{"formula": "beta-gallium oxide", "sg": "C2/m", "case": "(Si_{Ga}–N_{O}) defect complex, charge 0, at a 4-fold site of O and a 4-fold site of Ga, Cs symmetry, local vibrational mode: the 4th highest of 4", "xc": "DFT-r2SCAN", "remark": "may lie within the host's longitudinal optical band", "share of the mode's kinetic energy (on an O 1.67 Å from the defect's Si, the highest in share of 3 such)": 0.33, "share of the mode's kinetic energy (on an O 1.67 Å from the defect's Si, the 2nd highest in share of 3 such)": 0.30, "share of the mode's kinetic energy (on the defect's Si)": 0.13, "share of the mode's kinetic energy (on the defect's N)": 0.03, "share of the mode's kinetic energy (on an O 1.67 Å from the defect's Si, the 3rd highest in share of 3 such)": 0.02}
{"formula": "o-hafnium oxide", "sg": "Pca21", "case": "(Si_{Hf}–C_{O}) defect complex, charge +2, at a 4-fold site of O, C1 symmetry, local vibrational mode: the 2nd highest of 3", "xc": "DFT-r2SCAN", "remark": "the structure may be metastable in r2SCAN", "share of the mode's kinetic energy (on an O 1.64 Å from the defect's Si)": 0.38, "share of the mode's kinetic energy (on the defect's Si)": 0.35, "share of the mode's kinetic energy (on an O 1.68 Å from the defect's Si)": 0.10, "share of the mode's kinetic energy (on the defect's C)": 0.08}
{"formula": "zincblende Si0.5Ge0.5", "case": "P_{Ge}, an ordered alloy, charge +1, Td symmetry, local vibrational mode: the highest of 2, 3-fold degenerate", "xc": "DFT-r2SCAN", "share of the mode's kinetic energy (on the defect's P)": 0.17, "share of the mode's kinetic energy (on a Si 2.36 Å from the defect's P, the highest in share of 4 such)": 0.09, "share of the mode's kinetic energy (on a Si 2.36 Å from the defect's P, the 2nd highest in share of 4 such)": 0.09, "share of the mode's kinetic energy (on a Si 2.36 Å from the defect's P, the 3rd highest in share of 4 such)": 0.09, "share of the mode's kinetic energy (on a Si 2.36 Å from the defect's P, the 4th highest in share of 4 such)": 0.08}